DFT results

Q: What does DFT (r2SCAN) give for Ta₄Nb₂C₃As₃ [C2/c]?
A: The resistivity times mean free path along worst axis is 15.5 ×10⁻¹⁶ Ω m².

Q: What does r2SCAN shifted to the HSE06 gap+SOC give for RbMgAsI6 [P312]?
A: The refractive index at long wavelengths is 2.26, the electronic permittivity is 5.11, the refractive index at 589 nm is 2.50, the birefringence at long wavelengths is 0.078, the birefringence at 589 nm is 0.134 and the Abbe number is 5.8.

Q: What does DFT (r2SCAN) give for Na2AuH5 [I4mm]?
A: The electron density of states mass is 0.74 m_e, the effective density of conduction states at 300 K is 1.6e+19 per cm³, the distance to the next conduction band is 3.51 eV, the hole mass is 0.70 m_e, the hole density of states mass is 0.80 m_e and the effective density of valence states at 300 K is 1.8e+19 per cm³.

Q: What does DFT (r2SCAN) give for YNi₂Zn₅ [Immm]?
A: The states at the Fermi level is 0.44 per eV per atom.

Q: What does DFT (r2SCAN) give for La₂RuIr₃ [P6₃/mmc]?
A: The bulk modulus is 177 GPa.

Q: What does DFT (r2SCAN) give for Y4Pd2Ga5 [P2/m]?
A: The nearest neighbours (Pd–Ga) is 2.68 Å, the nearest neighbours (Ga–Ga) is 2.71 Å and the nearest neighbours (Y–Pd) is 2.85 Å.

Task: estimate the DFT (r2SCAN) result for Pd₂Cu₃ [P4/mmm].
Answer: electrons per atom (filled shells, Pd 4d) 9.5, band centre from the Fermi level (filled shells, Pd 4d) -2.57 eV, electrons per atom (filled shells, Cu 3d) 9.8 and band centre from the Fermi level (filled shells, Cu 3d) -2.33 eV

Task: estimate the r2SCAN+U+rVV10 result for RbTlCo2Br8 [P-1].
Answer: sizes of spin moments (with spin-orbit coupling, Co) 2.77 μB and sizes of spin moments (with spin-orbit coupling, Br) 0.15 μB

Q: What does r2SCAN+U+rVV10 give for Np₂VCl₈ [C2/m]?
A: The formation energy is -2.17 eV per atom.

Task: estimate the DFT (r2SCAN) result for Ta₇Mo [Cmmm].
Answer: states at the Fermi level per eV per atom of its element (Ta 5d) 0.96 and states at the Fermi level per eV per atom of its element (Mo 4d) 0.76

Q: What does hybrid DFT (HSE06) give for rozenite (FeSO₄·4H₂O)?
A: The theoretical least direct gap is 4.36 eV.

Task: estimate the r2SCAN+U result for Sr2NiPoO6 [C2/m].
Answer: electrons per atom (filled shells, Ni 3d) 8.2, band centre from the valence band top (filled shells, Ni 3d) -2.77 eV, electrons per atom (filled shells, Po 6p) 1.3, band centre from the valence band top (filled shells, Po 6p) -5.12 eV, electrons per atom (filled shells, O 2p) 5.1 and band centre from the valence band top (filled shells, O 2p) -2.24 eV